Simulation summary

the reaction CH3OH* → CH3* + OH* on Mo(321) precovered with 1.2 C6H6 per nm², 1.67 nm² cell
functional: r²SCAN+rVV10//rev-vdW-DF2
remark: the same calculation in rev-vdW-DF2 missed its lab check on clean surfaces' barriers; the clean surface's cell may differ in width
change in apparent activation energy relative to the clean surface, both measured from the gas phase: 0.09 eV

thermal ALD of HfSi on Si-terminated HfSi(210) (axes b < c < a) from Hf(CH3O)(MeCp)2(CH3), then SiH3CH3, doses: 10 Pa for 2 s then 100 Pa for 10 s, with 5 s purges
functional: a mean-field microkinetic model on rev-vdW-DF2 (worse than guessing on published processes)
remark: this model missed its lab check; the model has no sink for the precursor's carbon, so any that stays limits growth; no growth of HfSi, with solid SiC favoured; that may be false, as this functional puts deposition too far uphill
net growth per cycle (GPC) of Hf at 400 °C: 0.00 atoms/nm²
net growth per cycle (GPC) of Si at 400 °C: 0.00 atoms/nm²

gaseous AlH(OiPr), name: hydrido(isopropoxo)aluminium
functional: binary-encounter-Bethe (BEB) theory on Hartree-Fock orbitals with an ωB97M-V threshold
remark: this method missed its lab check
peak electron-impact TICS: 12.8 Å²

orthorhombic hafnium oxide (HfO2) (Pca2_1), Sr incorporated on the Hf sublattice, charge -1, spin 1/2, about C1 symmetry, nucleus: O with 1 O at 2.07 Å and 4 Hf at 2.18 to 2.32 Å, 2.07 Å from the atom with the most spin
functional: HSE06
remark: this charge is never the stable one; the electron may be partly the host's own
site-projected net spin of p character (PAW sphere): 0.305 electrons

elementary step SiH3CH3* → SiH2CH3* + H* on NiSi(111) (Ni/Si termination, Si precoverage 2.6 nm⁻²), 1.16 nm² cell
functional: rev-vdW-DF2
d(Si–H) at the transition state for the bond being cleaved: 1.79 Å
ν‡ (magnitude of the imaginary frequency, fixed slab): 147 1/cm
Q_ads^TS (Bader, net): -0.03 e
change in forward activation energy on including zero-point energy: -0.04 eV

gallium nitride (GaN), Ag incorporated on the Ga sublattice, charge +1, spin 3/2, about C3v symmetry, nucleus: N with 4 Ga at 1.93 to 1.96 Å, 4.93 Å from the atom with the most spin, mean of 6 alike
functional: r²SCAN on HSE06 geometries
remark: in a test radical the isotropic part was over 25% off the all-electron value
a_iso(¹⁴N): 1.26 MHz
axial part b of the ¹⁴N hyperfine interaction (A∥ = a_iso + 2b): 0.74 MHz

Si (Fd-3m) with Pb on 0.781% of the Si sites (3.9×10²⁰ cm⁻³), periodic array of neutral dopants, at the undoped r2SCAN lattice, no spin-orbit coupling
functional: r2SCAN
remark: not checked against measurements
CB velocity ratio (doped/undoped, corrected for zone folding, at the EF expected for 1 e⁻ per dopant): 1
spectral weight retained by the unfolded CB at the energy that one electron per dopant would fill it to: 98 %
contribution of lead orbitals to the conduction band at the hypothetical Fermi surface for one electron per dopant: 1.2 %
CB weight on replaced host atom (undoped, at EF for n = N_dopant): 0.8 %

P21/c monoclinic HfO2 with cation-site La (12.5%) and anion-site F (6.25%), stress-free, one quasi-random Hf28La4O60F4 cell
functional: r2SCAN
average low-frequency dielectric constant at constant strain: 19.1
ε_min^S (static, smallest principal value): 16.9
middle principal static relative permittivity at fixed strain: 18.8
ε_max^S (static, largest principal value): 21.6

gas-phase dissociation TeH(NHtBu)⁺ → Te(NHtBu) + H⁺
functional: ωB97M-V//ωB97X-D3(BJ)
remark: not checked against measurements; the ion is at best metastable
dissociation energy (T = 0 K): 8.45 eV

interstitial H in amorphous In-Ti oxide (In:Ti = 5:1), mean over sites, Fermi level at the conduction band minimum, against ½H2
functional: HSE06
remark: a learned potential made the glass; not checked against measurements; single trapped electrons weren't searched, and may be lower in hybrids; some of its traps are shallow in r2SCAN, and may ionise in a larger cell
E^f (q = -1): 0.42 eV

PbGeSSe in SnS-type monolayer form, Ge and S up, Pb and Se down, in a form with the polar displacement turned along the zigzag axis, on the polar form's lattice
functional: r2SCAN
remark: not checked against measurements
energy referenced to the polar state: 402.62 meV per 4-atom cell

F at the S site of a free-standing 2H-phase Janus MoSSe monolayer
functional: HSE06
highest stable charge state: 1 e
most negative stable charge state: 0.00 e